DFT results

K3Bi2Cl9 in P321
functional: r²SCAN+rVV10
net spin moment: 0.00 μB/atom

NiMn2S3 in P6_322
functional: r²SCAN+rVV10
net spin moment: 0.00 μB/atom

Ba2La6O11 in R-3m
functional: r²SCAN+rVV10
formation enthalpy: -3.54 eV atom⁻¹

Ca4VO5 in C2/m
functional: r²SCAN+U
calculated lowest direct bandgap: 2.48 eV

V7S8 in P-3m1
functional: DFT (PBE)
atomic volume: 14.8 Å³ per atom

FeRuO3F2 in Amm2
functional: DFT (r2SCAN)
net spin moment: 0.00 μB/atom

Sr2FeTiO6 in Fm-3m
functional: r²SCAN+U
atomic volume: 11.7 Å³ per atom

Ir2Si in Pnma, compare: mixture
functional: RPBE against the same mixture
ΔE_RPBE vs. competing-phase mixture: 54 meV atom⁻¹

double perovskite Sr2CrWO6
functional: DFT (r2SCAN)
formation enthalpy: -2.82 eV atom⁻¹

CuCrS2 in R3m
functional: DFT (PBE)
incompressibility: 87 GPa

PtIn in P2_13
functional: DFT (PBE)
incompressibility: 137 GPa

CaGd2SnC in P4/mmm
functional: DFT (r2SCAN)
maximum local magnetic moment: 6.97 Bohr magnetons
saturation magnetisation μ_0M_s: 0.00 T
absolute DOS spin polarization at EF: 0.0 %
energy advantage of parallel spin alignment over the best alternative arrangement: -13 meV per magnetic atom